Calculated properties

Compound & Space group & Case & Theory & Remark & Result \\
\hline
(001) CuCl2 surface & - & reaction CuBr2* → Cu vacancy + CuBr2(g) at a top Cu atom (originally bonded to 4 Cl), 1.67 nm² cell & RPBE//r²SCAN+rVV10 & not checked against measurements; a lower magnetic state may exist; its electronic state is in doubt & energy cost of releasing the etch product from the surface into the gas phase 0.99 eV \\
amorphous Si3N4 surface with 4.3 NH2 nm⁻² and 4.3 NH nm⁻² & - & (1,3-cyclohexadiene)(p-cymene)ruthenium adsorbed on a full inhibitor layer of acetic acid (bound by AcOH + NH2* → C2H3O2* + NH3; 4.3 per nm²), 1.16 nm² cell & transition-state theory on HSE06-D3(BJ)//r²SCAN+rVV10 & not checked against measurements; one patch of a glass that a learned potential made; the slab has a lower form; with estimated vibrations & Arrhenius E_des for intact molecular desorption at 250 °C 0.87 eV; log10[k_des,mol (s⁻¹)] at 150 °C 8.5; log10[k_des,mol (s⁻¹)] at 250 °C 10.5; log10[k_des,mol (s⁻¹)] at 350 °C 11.9 \\
Ta(NtBu)(NEt2)3 adsorbed on Si(100)-(2×1), with one H on each dimer atom & - & coverage 0.42 per nm², intact & rev-vdW-DF2//r²SCAN+rVV10 & not checked against measurements & adsorption energy (negative if bound) -0.72 eV \\
NiSi & Pnma, No. 62 & point defect Sb_Si & RPBE & not checked against measurements & defect formation energy relative to the lowest-energy Sb site at the Ni-rich limit where a native defect becomes spontaneous 0.00 eV; defect formation energy relative to the lowest-energy Sb site at the Si-rich limit where a native defect becomes spontaneous 0.00 eV; formation energy relative to the most stable Sb site, at the midpoint of the chemical potential range 0.00 eV \\
Si2CN4 & Aea2 & interstitial Al & DD-RSH-CAM & - & d_min(Al–N), q = +3 1.92 Å; d_min(Al–N), q = +2 1.88 Å; d_min(Al–N), q = +1 1.80 Å; d_min(Al–N), q = 0 1.86 Å; d_min(Al–N), q = -1 1.88 Å; d_min(Al–N), q = -3 1.94 Å \\
gas-phase reaction TaF5(PH3) → TaF5 + PH3 & - & - & PBE0-D3(BJ) & not checked against measurements & BDE at 298 K 55.9 kJ/mol; entropy of reaction at 298 K and 1 bar 120 J/(mol K) \\
isolated Sc⁰–Cu⁰ atom pair & - & lowest electronic state found, spin-unrestricted & scalar-relativistic r²SCAN & - & number of spin-up minus spin-down electrons with the atoms 0.2 Å apart 4; number of spin-up minus spin-down electrons with the atoms 0.25 Å apart 2; number of spin-up minus spin-down electrons with the atoms 0.3 Å apart 2; number of spin-up minus spin-down electrons with the atoms 0.4 Å apart 0.00; number of spin-up minus spin-down electrons with the atoms 0.45 Å apart 0.00; number of spin-up minus spin-down electrons with the atoms 0.5 Å apart 2 \\
nitrogen substituting for oxygen in amorphous InGaZnO4 & - & at an O site originally bonded to Ga at 1.86 Å, Zn at 1.97 Å, In at 2.21 Å, Fermi level at the conduction band minimum, against ½N2 and ½O2 & HSE06 & a learned potential made the glass; not checked against measurements, and a related check on crystals missed; a single hole may be bound too weakly; one site in one model & formation energy at charge 0 4.77 eV \\
Al(CH3)3Cl adsorbed on Mo(111) & - & - & optB88-vdW//rev-vdW-DF2 & the same calculation in rev-vdW-DF2 missed its lab check; some starts fell apart, so it may be short-lived & formation energy taking Al(s), CH4(g), HCl(g) and H2(g) as the reference states -1.82 eV \\
reactant complex of the gas-phase oxidative addition Ru(C2H5)Cp(CO) + SiH2Cl2 → Ru(SiH2Cl)(C2H5)CpCl(CO) & - & singlet & PW6B95-D3(BJ)//ωB97X-D3(BJ) & not checked against measurements & enthalpy relative to the separated reactants at 298 K -107.4 kJ/mol \\
Zr4Al3 & P6/mmm, No. 191 & (10-10) top surface, current in that plane and perpendicular to [0001], single crystal with fully diffuse surfaces & r²SCAN + a Boltzmann size-effect model & not checked against measurements; its bulk resistivity comes from a calculation that missed its lab check & electrical resistivity as a 5 nm thin film at 295 K 54.3 μΩ cm; electrical resistivity as a 10 nm thin film at 295 K 42.2 μΩ cm; electrical resistivity as a 20 nm thin film at 295 K 35.7 μΩ cm \\
wurtzite Al0.75Sc0.25N containing 8.33 at.% lanthanum relative to total cations & - & (0001) film at +2% biaxial strain, one quasi-random Al32Sc12La4N48 cell, uniform polarization reversal through the layered hexagonal structure & LDA & not checked against measurements & energy barrier for polarization reversal 185.0 meV per formula unit; E_reversed − E_initial (dopants fixed in place) 24.9 meV per formula unit; Ps = ΔP/2 along the c axis 96.9 μC/cm² \\
free-standing ZrO2 slab (parent phase: polar orthorhombic Pca21, orientation: (100), cation layers: 2) & - & polar axis c, with 2 H2O taken up on each face per 26 Å² cell & r²SCAN+rVV10 & this method missed its lab check; rough, as the bare film leaves this phase & binding energy per adsorbed H2O relative to the pristine film (negative for favorable binding) -1.331 eV \\
N adatom on amorphous Al2O3 with 7.2 OH/nm² & - & coverage 0.90 per nm², reacted: NH (with H from the surface, on O) & HSE06-D3//r²SCAN+rVV10 & not checked against measurements; one small patch, and a learned potential made the glass; the surface is metastable, as it has a lower form; other products may be lower & reactive adsorption energy relative to the gas-phase molecule (negative = exothermic) -2.26 eV \\
gas-phase reaction GeCl3(NH2) → GeCl2(NH2) + Cl & - & - & a collision-limit estimate on ωB97M-V//PBE0-D3(BJ) & not checked against measurements & maximum possible log10 k∞ at 200 °C, k∞ in s⁻¹ -24.3; maximum possible log10 k∞ at 300 °C, k∞ in s⁻¹ -17.1; maximum possible log10 k∞ at 400 °C, k∞ in s⁻¹ -12.0 \\
CHCCHCCH(a) → CHCCHCC(a) + H(a) on the Ru(0001) facet & - & - & optB88-vdW//rev-vdW-DF2 & the same calculation in rev-vdW-DF2 missed its lab check & transition-state energy relative to the adsorbed reactant 0.87 eV \\
SiO2 on the polar faces of GaN & - & Si atom (bonded to 4 O at 1.61 to 1.64 Å; 6.1 Å into the amorphous SiO2 from the interface at the N face (000-1) of GaN) (the higher in binding energy of 2 such) in a stack & HSE06 & one small model of the interface & silicon partial atomic charge (IAO scheme, ground state) 1.83 e \\
4H-SiC (P63mc) with Bi on 2.08% of the C sites (1.0×10²¹ cm⁻³) & - & periodic array of neutral dopants, site beside 4 Si (hexagonal), at the undoped r2SCAN lattice, site symmetry 3m, no spin-orbit coupling & r²SCAN & the same calculation in HSE06 missed its lab check; another form is close in energy, and other methods may prefer it & free-carrier optical mass for light polarised along c (rigid-band host, equal electron concentration) 0.613 mₑ; optical mass tensor component normal to c for undoped host bands rigidly filled to the same electron density 0.374 mₑ \\
an O vacancy near the interface of amorphous Al2O3 on amorphous InGa3Zn2O8 & - & 0.3 Å into the amorphous InGa3Zn2O8 from interface 1, total charge 0, reaction: the O vacancy + H2 → 2 H on its cations & r²SCAN+rVV10 & one path at one site in one model; the products have a lower arrangement; not checked against measurements & activation energy of the reverse reaction 0.74 eV; reaction energy, ΔE 0.66 eV \\
hydroxylated (0001) surface of wurtzite ZnO with 5.6 bridging OH groups per nm² & - & Zn atom (in HOZn; bonded to O, and to 2 O of the surface) of the adsorbed product of the step O-ZnEt* + H2O → O-Zn(OH)* + C2H6 (earlier: ZnEt2 binds at O-H and loses Et as C2H6), coverage 0.92 per nm² & r²SCAN ΔSCF on r²SCAN+rVV10 geometries & its lab check passed, but had no case like this; the slab has an unscreened polarization field; the slab's own field lowers the top's lines by roughly 0.2 eV against the substrate's; its calibration, in a metal, may not carry over; the product may have lower forms & Zn 2p3/2 core ionization energy (relative to the vacuum level of the surface with no adsorbate, calibrated using one experimental peak) 1025.05 eV \\
gas-phase reaction Cr(acac)3 + NH3 → Cr(NH2)(acac)2 + Hacac & - & acac: acetylacetonato & PBE0-D3(BJ) & - & imaginary frequency of the transition state (absolute value) 320 cm^-1; breaking N-H bond length in the transition state 1.686 Å; breaking Cr-O bond length in the transition state 2.131 Å; RTS(O-H) for bond formation 1.045 Å; RTS(Cr-N) for bond formation 1.948 Å \\
OH-covered Cu2O(100) (5.6 bridging OH per nm²), a model for native Cu oxide & - & aniline adsorbed, 1.43 nm² cell, gas at 10 Pa & transition-state theory on rev-vdW-DF2//r²SCAN+rVV10 & not checked against measurements & log10 θ_mol,eq (fractional, non-reactive) at 250 °C -6.7 \\
bare TiN(100) & - & ordered monolayer of the phosphonic acid C10H6F17O3P (R-PO(OH)2 → RPO3H* + ½ H2, R = 1H,1H,2H,2H-perfluorodecyl), 3.74 molecules per nm², 2 per cell & BEEF-vdW on rev-vdW-DF2 geometries & not checked against measurements & monolayer formation energy per molecule from the uncoated substrate and the vapor (negative values favorable) -3.41 eV; work function Φ of the uncoated substrate 3.14 eV \\
amorphous SiO2 with 4.1 OH/nm² & - & reaction O-[C4H12NSi]* + RuCp2 → O-Ru(C5H5)* + [C4H12NSi]C5H5 (RuCp2 = bis(cyclopentadienyl)ruthenium) at a full inhibitor layer of bis(dimethylamino)dimethylsilane (bound by SiMe2(NMe2)2 + H* → SiC4H12N* + C2H7N; 2.1 per nm²), 1.45 nm² cell, gas at 10 Pa & transition-state theory on rev-vdW-DF2//r²SCAN+rVV10 & not checked against measurements; a higher saddle may lie on the way; from a constrained structure, not a true saddle; one patch of a glass that a learned potential made; the slab has a lower form; with estimated vibrations & log10 of the net rate per site in s⁻¹ at 150 °C, ignoring competing reactions -43.4; log10 of the net rate per site in s⁻¹ at 250 °C, ignoring competing reactions -35.3; log10 of the net rate per site in s⁻¹ at 350 °C, ignoring competing reactions -29.7 \\
the gas-phase reaction [In(NMe2)3]2 → 2 In(NMe2)3 & - & - & ωB97M-V//PBE0-D3(BJ) & not checked against measurements & heat of dissociation at 298 K 203.9 kJ/mol; ΔrG (298 K, 1 bar) 138 kJ/mol; ΔrG (500 K, 1 bar) 95 kJ/mol; ΔrG (700 K, 1 bar) 53 kJ/mol \\
YAl3N4 & Cm, No. 8 & point defect Ru_Y, an ordered alloy & r²SCAN with HSE06 band edges & a charge may not be stable & lowest stable net charge -2 e \\
H-precovered 4H-SiC(000-1) surface with bilayer steps, bare only where the reaction needs open sites & - & reaction Br* + H* → HBr(g) (recombinative desorption) at two neighbouring atoms of a step's edge (Si-Br and Si-H), 2.62 nm² cell & ωB97M-V//r²SCAN+rVV10 & not checked against measurements; a structure isn't fully relaxed; its electronic state is in doubt & ΔE to the non-interacting products (reaction energy) 4.60 eV; desorption energy of the gaseous product 0.22 eV \\
clean Ge(001)-(2×1) & - & reaction H2O(g) → OH* + H* (dissociative adsorption) at neighbouring atoms of two dimers in one row (bare Ge and bare Ge), 2.56 nm² cell & HSE06-D3(BJ)//r²SCAN+rVV10 & not checked against measurements & adsorption energy before reaction (negative if bound) -0.57 eV; reaction energy with the separated reactants as the zero of energy, to the product -0.88 eV \\
Er-doped polar orthorhombic ZrO2 (Pca2₁) with Er on 6.25% of cation sites and charge-compensating vacancies on 1.56% of O sites & - & (111) film at -2% biaxial strain, one quasi-random Zr30Er2O63 cell, single domain, axis 1 the long one and 3 along the polarization as counted from fluorite & PBEsol & not checked against measurements & C11 385 GPa; C22 375 GPa; C33 366 GPa; C23 133 GPa; C13 137 GPa; C12 172 GPa \\
the gas-phase ion-pair formation e⁻ + MoO2Cl(NEtMe) → MoO2(NEtMe)⁺ + Cl⁻ + e⁻ & - & - & PBE0-D3(BJ)//ωB97X-D3(BJ) & not checked against measurements & thermochemical threshold Eth(0 K) 8.70 eV \\
an O vacancy near the interface of amorphous SiO2 on amorphous InGaZnO4 (model 2) & - & 1.8 Å into the amorphous SiO2 from interface 1, total charge 0, reaction: Si-Si + HCl → Si-Cl + H-Si & r²SCAN+rVV10 + transition-state theory with a kT/h prefactor & one path at one site in one model; may include a change elsewhere in the stack; not checked against measurements & order of magnitude, log10(k/s⁻¹), of the forward rate with zero-point vibrational energy correction at 125 °C 9.5; order of magnitude, log10(k/s⁻¹), of the forward rate with zero-point vibrational energy correction at 400 °C 11.1; base-10 logarithm of the reverse rate constant (s⁻¹) including zero-point energy at 125 °C -31.0; base-10 logarithm of the reverse rate constant (s⁻¹) including zero-point energy at 400 °C -12.8 \\
Ta2N & P-31m, No. 162 & Au interstitial migration & r²SCAN & - & gold Bader net charge in the minimum-energy state -1.56 e; magnetic moment of Au in the lowest-energy state 0.0 μB; defect relaxation volume in the ground state 23.3 Å³; d_min(Au-Ta) in the lowest-energy configuration 2.36 Å; d_min(Au-N) in the lowest-energy configuration 2.93 Å \\